Formula	System	Functional	Remark	Energy (enthalpy) relative to AcBbA BcCaB stacking [meV per unit cell]
bilayer of α-In2Se3-type In2S3 (fourfold side down) on α-In2Se3-type In2S3 (fourfold side up) midway between AcBbA BcCaB and AcBbA CaAbC stacking	P = 2 GPa along the layer normal, ABC notation starting at the bottom, uppercase for anion sites	HSE06-D3(BJ) on r2SCAN+rVV10 geometries	not checked against measurements; a layer's own planes slip at some shifts, so it may keep its form only by symmetry; sensitive to the layer spacing, which this method didn't relax	49.25